{"compound": "Ag2CoAl", "space_group": "P3m1", "method": "revTPSS", "average DOS within approximately ±0.2 eV of the Fermi level [states/eV per atom]": 0.542, "mean magnitude of the group velocity on the Fermi surface [10⁵ m/s]": 4.450, "spin polarization near the Fermi level [%]": -32.60}
{"compound": "Cd3Pb2Se4Te", "space_group": "Cm", "method": "PET-OMat-S (machine-learned potential)", "lowest Γ-point phonon frequency excluding acoustic modes (imaginary reported as negative) [1/cm]": 19.38}
{"compound": "monoclinic SnReSe4", "space_group": "P2/m", "method": "r2SCAN", "remark": "doubtful", "magnetization M [μB/atom]": 0.23}
{"compound": "CdMn2Te3", "space_group": "P3m1", "system": "-2% uniaxial strain along [0001]", "method": "MACE-MPA-0 (machine-learned potential)", "volume [Å³ per atom]": 25.9}